* bare W(110), reaction Hf(NMe2)4 → Hf(NMe2)3* + NMe2* (Hf(NMe2)4 = tetrakis(dimethylamido)hafnium) at a full inhibitor layer of butylamine (bound by BuNH2 → C4H10N* + ½ H2; 6.1 per nm²), less one molecule per cell,, 1.48 nm² cell, gas at 10 Pa: transition-state theory on rev-vdW-DF2//r²SCAN+rVV10 (remark: not checked against measurements; from a constrained structure, not a true saddle; the final products' energy is unknown; with estimated vibrations) log10 of the net turnover frequency in s⁻¹ at 150 °C, neglecting competing reactions -82.0, log10 of the net turnover frequency in s⁻¹ at 250 °C, neglecting competing reactions -67.7, log10 of the net turnover frequency in s⁻¹ at 350 °C, neglecting competing reactions -57.9
* pristine Cu(111), reaction Hf(NMe2)4 → C8H23HfN4* + H* (by C-H scission; Hf(NMe2)4 = tetrakis(dimethylamido)hafnium) at a full inhibitor layer of 1,2,4-triazole (bound by triazole → C2H2N3* + ½ H2; 5.4 per nm²), less one molecule per cell,, surface cell area 1.48 nm², p = 10 Pa: transition-state theory on optB88-vdW//r²SCAN+rVV10 (remark: not checked against measurements; assumes that the H is carried off; the inhibitors move aside, over an unknown barrier; with estimated vibrations) log10 of the net turnover frequency in s⁻¹ at 150 °C, neglecting competing reactions 4.1, log10 of the net turnover frequency in s⁻¹ at 250 °C, neglecting competing reactions 3.9, log10 of the net turnover frequency in s⁻¹ at 350 °C, neglecting competing reactions 2.8
* pristine Ru(0001), reaction SiMe3(NHSiMe3) → C6H18NSi2* + H* (by C-H scission; SiMe3(NHSiMe3) = hexamethyldisilazane), surface cell area 1.01 nm², p = 10 Pa: transition-state theory on rev-vdW-DF2//r²SCAN+rVV10 (remark: this method missed its lab check on sticking probabilities; assumes that the H is carried off; with estimated vibrations) log10 of the net turnover frequency in s⁻¹ at 150 °C, neglecting competing reactions 2.8, log10 of the net turnover frequency in s⁻¹ at 250 °C, neglecting competing reactions 1.7, log10 of the net turnover frequency in s⁻¹ at 350 °C, neglecting competing reactions 1.0, log10 of the net turnover frequency in s⁻¹ at 450 °C, neglecting competing reactions 0.5
* amorphous SiO2 with 4.1 OH per nm², reaction [C2F3O2]* + MoCl5 → Cl* + [C2F3O2]MoCl4 at a full inhibitor layer of CF3COOH (bound by CF3COOH + OH* → C2O2F3* + H2O; 3.4 per nm²), 1.45 nm² cell, gas at 10 Pa: transition-state theory on rev-vdW-DF2//r²SCAN+rVV10 (remark: not checked against measurements; one patch of a glass that a learned potential made; the slab has a lower form; with estimated vibrations) log10 of the net turnover frequency in s⁻¹ at 250 °C, neglecting competing reactions -13.7, log10 of the net turnover frequency in s⁻¹ at 400 °C, neglecting competing reactions -10.8, log10 of the net turnover frequency in s⁻¹ at 550 °C, neglecting competing reactions -8.9
* a-Si$_3$N$_4$ with an areal density of 4.3 per nm² for NH$_2$ and 4.3 per nm² for NH, reaction RuO4 → RuO4* (in which the surface's Si-N bond parts) at a full inhibitor layer of trichloro(propyl)silane (bound by Si(nPr)Cl3 + H* → SiC3H7Cl2* + HCl; 2.6 per nm²), surface cell area 1.16 nm², p = 10 Pa: transition-state theory on optB88-vdW//r²SCAN+rVV10 (remark: not checked against measurements; from a constrained structure, not a true saddle; its edge-sharing tetrahedra may be unusually reactive; its electronic state is in doubt; one patch of a glass that a learned potential made; the final products' energy is unknown; the slab has a lower form; with estimated vibrations) log10 of the net turnover frequency in s⁻¹ at 150 °C, neglecting competing reactions -42.4, log10 of the net turnover frequency in s⁻¹ at 250 °C, neglecting competing reactions -34.1, log10 of the net turnover frequency in s⁻¹ at 350 °C, neglecting competing reactions -28.5
* pristine Mo(110), reaction Mo(NtBu)2(NMe2)2 → Mo(NtBu)(NMe2)2* + NtBu* (Mo(NtBu)2(NMe2)2 = bis(tert-butylimido)bis(dimethylamido)molybdenum) at a full inhibitor layer of ethanol (bound by EtOH → C2H5O* + ½ H2; 5.9 per nm²), surface cell area 1.54 nm², p = 10 Pa: transition-state theory on optB88-vdW//r²SCAN+rVV10 (remark: not checked against measurements; a structure isn't fully relaxed; from a constrained structure, not a true saddle; the final products' energy is unknown; the inhibitors move aside, over an unknown barrier; with estimated vibrations) log10 of the net turnover frequency in s⁻¹ at 150 °C, neglecting competing reactions -52.8, log10 of the net turnover frequency in s⁻¹ at 250 °C, neglecting competing reactions -43.9, log10 of the net turnover frequency in s⁻¹ at 350 °C, neglecting competing reactions -37.8
* amorphous Al$_2$O$_3$ with 7.2 OH per 100 Å² of surface, reaction MeSO3H → O3SMe* + H* (by O-H scission; MeSO3H = methanesulfonic acid), surface cell area 1.11 nm², p = 10 Pa: transition-state theory on optB88-vdW//r²SCAN+rVV10 (remark: r2SCAN+rVV10 missed its lab check on sticking probabilities; no saddle was found; one patch of a glass that a learned potential made; the product can fall back, so it assumes a further step that takes 1 s; the slab has a lower form) log10 of the net turnover frequency in s⁻¹ at 150 °C, neglecting competing reactions 4.0, log10 of the net turnover frequency in s⁻¹ at 250 °C, neglecting competing reactions 0.6, log10 of the net turnover frequency in s⁻¹ at 350 °C, neglecting competing reactions -1.8, log10 of the net turnover frequency in s⁻¹ at 450 °C, neglecting competing reactions -3.6
* amorphous Ta$_2$O$_5$ with 4.7 OH per 100 Å² of surface, reaction HfCpCl3 → Hf(C5H5)Cl2* + Cl* (HfCpCl3 = trichloro(cyclopentadienyl)hafnium), surface cell area 1.27 nm², p = 10 Pa: transition-state theory on optB88-vdW//r²SCAN+rVV10 (remark: r2SCAN+rVV10 missed its lab check on sticking probabilities; includes a surface proton's move; one patch of a glass that a learned potential made; the product can fall back, so it assumes a further step that takes 1 s; the saddle may be that of another motion; the slab has a lower form) log10 of the net turnover frequency in s⁻¹ at 150 °C, neglecting competing reactions -2.5, log10 of the net turnover frequency in s⁻¹ at 250 °C, neglecting competing reactions -1.8, log10 of the net turnover frequency in s⁻¹ at 350 °C, neglecting competing reactions -1.5, log10 of the net turnover frequency in s⁻¹ at 450 °C, neglecting competing reactions -2.7
* amorphous HfO$_2$ with 6.7 OH per 100 Å² of surface, reaction O-H* + Hf(MeCp)2Me2 → O-Hf(MeCp)2Me* + CH4 (Hf(MeCp)2Me2 = dimethylbis(methylcyclopentadienyl)hafnium) at a full inhibitor layer of bis(dimethylamino)dimethylsilane (bound by SiMe2(NMe2)2 + H* → SiC4H12N* + C2H7N; 1.7 per nm²), less one molecule per cell,, surface cell area 1.19 nm², p = 10 Pa: transition-state theory on rev-vdW-DF2//r²SCAN+rVV10 (remark: not checked against measurements; one patch of a glass that a learned potential made; with estimated vibrations) log10 of the net turnover frequency in s⁻¹ at 150 °C, neglecting competing reactions -2.2, log10 of the net turnover frequency in s⁻¹ at 250 °C, neglecting competing reactions -2.3, log10 of the net turnover frequency in s⁻¹ at 350 °C, neglecting competing reactions -2.4
* bare (100) face of TiN, reaction WF6 → WF5* + F* at a full inhibitor layer of aniline (bound by aniline → C6H6N* + ½ H2; 4.5 per nm²), less one molecule per cell,, surface cell area 1.78 nm², p = 10 Pa: transition-state theory on optB88-vdW//r²SCAN+rVV10 (remark: not checked against measurements; from a constrained structure, not a true saddle; the adsorbed precursor is ionized, so this holds only at about one per cell; the rate leaves out the wait in a deeper state, so may be far too fast; the top may be a constrained point on the way into the layer; with estimated vibrations) log10 of the net turnover frequency in s⁻¹ at 250 °C, neglecting competing reactions 4.0, log10 of the net turnover frequency in s⁻¹ at 400 °C, neglecting competing reactions 3.5, log10 of the net turnover frequency in s⁻¹ at 550 °C, neglecting competing reactions 3.1
* Cu2O(100) with 5.6 bridging OH per nm² (a model of copper's native oxide), reaction Ru(tmm)(CO)3 → Ru(tmm)(CO)2* + CO (Ru(tmm)(CO)3 = tricarbonyl(trimethylenemethane)ruthenium) at a full inhibitor layer of aniline (bound by aniline + OH* → C6H6N* + H2O; 4.2 per nm²), less one molecule per cell,, 1.43 nm² cell, gas at 10 Pa: transition-state theory on optB88-vdW//r²SCAN+rVV10 (remark: not checked against measurements; from a constrained structure, not a true saddle; with estimated vibrations) log10 of the net turnover frequency in s⁻¹ at 150 °C, neglecting competing reactions -15.0, log10 of the net turnover frequency in s⁻¹ at 250 °C, neglecting competing reactions -12.4, log10 of the net turnover frequency in s⁻¹ at 350 °C, neglecting competing reactions -10.6
* hydroxylated monoclinic ZrO$_2$(-111) facet bearing 4.5 bridging OH groups per square nanometer, reaction O-H* + HfCl4 → O-HfCl3* + HCl at a full inhibitor layer of butanal (bound by butanal + H* → C4H9O*; 3.0 per nm²), less one molecule per cell,, surface cell area 1.33 nm², p = 10 Pa: transition-state theory on ωB97M-V//r²SCAN+rVV10 (remark: not checked against measurements; from a constrained structure, not a true saddle; the true top may be higher; with estimated vibrations) log10 of the net turnover frequency in s⁻¹ at 150 °C, neglecting competing reactions -1.2, log10 of the net turnover frequency in s⁻¹ at 250 °C, neglecting competing reactions 2.1, log10 of the net turnover frequency in s⁻¹ at 350 °C, neglecting competing reactions 3.8
* pristine Co(0001), reaction Ru(tmm)(CO)3 → C7H5O3Ru* + H* (by C-H scission; Ru(tmm)(CO)3 = tricarbonyl(trimethylenemethane)ruthenium) at a full inhibitor layer of butanethiol (bound by BuSH → C4H9S* + ½ H2; 6.1 per nm²), surface cell area 1.47 nm², p = 10 Pa: transition-state theory on rev-vdW-DF2//r²SCAN+rVV10 (remark: not checked against measurements; from a constrained structure, not a true saddle; the final products' energy is unknown; the inhibitors move aside, over an unknown barrier; the top may be a constrained point on the way into the layer; with estimated vibrations) log10 of the net turnover frequency in s⁻¹ at 150 °C, neglecting competing reactions -79.8, log10 of the net turnover frequency in s⁻¹ at 250 °C, neglecting competing reactions -64.8, log10 of the net turnover frequency in s⁻¹ at 350 °C, neglecting competing reactions -54.6